DFT results

Crystal & Symmetry & Case & Theory & Remark & Result \\
\hline
SiO$_2$/strained-Si$_{0.75}$Ge$_{0.25}$(110) (in-plane lattice constant of Si) & - & O atom (bonded to 2 Si at 1.61 to 1.71 Å with an angle of 130°; 2.7 Å from the defect's centre; 1.4 Å into the amorphous SiO2 from the interface) at interstitial H (charge -1; at the interface) in a stack & HSE06 & one small model of the interface & intrinsic-atomic-orbital (IAO) charge of O (ground state) -0.93 e \\
CoSi$_2$ & Fm-3m & Co diffusion via vacancies, diffusion of the material's own atoms & r²SCAN & not checked against measurements; activation energies built on it missed their lab check & migration barrier (in all three dimensions) 2.54 eV \\
reaction Mo(N(CH3)2)4(NH2)* → Mo(HN(CH3)2)(N(CH3)2)3(NH)* on Mo/N-terminated β-Mo2N(001) & - & - & harmonic transition-state theory on rev-vdW-DF2 & this method missed its lab check on barriers & log10 of the forward rate constant in s⁻¹ (200 °C) 1.1; log10 of the forward rate constant in s⁻¹ (300 °C) 3.1; log10 of the forward rate constant in s⁻¹ (400 °C) 4.5; log10 of the backward rate constant in s⁻¹ (300 °C) 0.3 \\
gaseous Zr(C7H14NO)4 (C7H14NO has SMILES CC(C)N=C([O-])C(C)C) & - & from the crystal with space group P-1, 4 formula units per primitive cell & rev-vdW-DF2 & - & dipole moment 0.36 D; mean Zr-O bond length 2.224 Å; mean Zr-N bond length 2.296 Å \\